Calculated properties

polar orthorhombic (Pca21) HfO2 with 50% Zr on the cation sites, the dopants filling adjacent cation planes in turn, normal to the b axis, stress-free, Hf16Zr16O64 cell by r²SCAN (remark: not checked against measurements) -> isotropic aggregate bulk modulus, (K_V + K_R)/2 214 GPa, Hill shear modulus, G_H 113 GPa
the gas-phase ion-pair formation e⁻ + AlF3(SMe2) → AlF2(SMe2)⁺ + F⁻ + e⁻ by B2GP-PLYP-D3(BJ)//ωB97X-D3(BJ) (remark: not checked against measurements) -> thermochemical threshold at 0 K 9.72 eV